crystal; symmetry; case; theory; cell volume per atom [Å^3/atom]
cubic MgHgIn4S8; #216; (110) in-plane biaxial strain of +4.5%; MACE-MPA-0 (machine-learned potential); 24.7
monoclinic InGa5As6; #8; -; PBEsol; 23.6